4H-SiC (P63mc), Ti on Si's site next to a vacancy of C, on the hexagonal site of C and the quasi-cubic site of Si, net spin 1 μB at charge -1 and 0 μB at charge -2 by DFT (r2SCAN) (remark: such values missed their lab check) -> relaxation energy (charge -1, from the geometry of charge -2) 0.41 eV, Huang Rhys factor (charge -1, from the geometry of charge -2) 7.4, effective phonon energy (charge -1, along the -1/-2 configuration coordinate) 47 meV, relaxation energy (charge -2, from the geometry of charge -1) 0.40 eV, Huang Rhys factor (charge -2, from the geometry of charge -1) 7.2, effective phonon energy (charge -2, along the -1/-2 configuration coordinate) 49 meV
Si-I, Ga-C pair (Ga$_\text{Si}$–C$_\text{i}$), net magnetization 1 μB (q = 0), 0 μB (q = -1), metastable geometry for q = -1 by hybrid DFT (HSE06) (remark: such values missed their lab check) -> relaxation energy (charge 0, from the geometry of charge -1) 0.08 eV, Huang Rhys factor (charge 0, from the geometry of charge -1) 2.4, effective phonon energy (charge 0, along the 0/-1 configuration coordinate) 33 meV, relaxation energy (charge -1, from the geometry of charge 0) 0.08 eV, Huang Rhys factor (charge -1, from the geometry of charge 0) 2.3, effective phonon energy (charge -1, along the 0/-1 configuration coordinate) 34 meV
beta-Si3N4 (P63/m), vacancy of N next to a vacancy of Si, on the N site with 3 Si neighbours at a mean 1.74 Å, net spin 1 μB at charge 0 and 0 μB at charge -1, in a metastable form at charge 0 by DFT (r2SCAN) (remark: from an extrapolated curve; such values missed their lab check) -> relaxation energy (charge 0, from the geometry of charge -1) 0.61 eV, Huang Rhys factor (charge 0, from the geometry of charge -1) 7.5
zincblende SiGe, vacancy-vacancy pair (V$_\text{Si}$–V$_\text{Si}$), ordered-alloy cell, N↑ − N↓ equivalent to 1 μB with defect charge +1 and 0 μB with defect charge 0 by hybrid DFT (HSE06) (remark: the same atoms are lower as another defect; it has rearranged away from the named sites; the spin is unsure; may be a broken-symmetry spin state; such values missed their lab check) -> relaxation energy (charge +1, from the geometry of charge 0) 0.08 eV, Huang Rhys factor (charge +1, from the geometry of charge 0) 7.0, effective phonon energy (charge +1, along the +1/0 configuration coordinate) 11 meV, relaxation energy (charge 0, from the geometry of charge +1) 0.14 eV, Huang Rhys factor (charge 0, from the geometry of charge +1) 11, effective phonon energy (charge 0, along the +1/0 configuration coordinate) 13 meV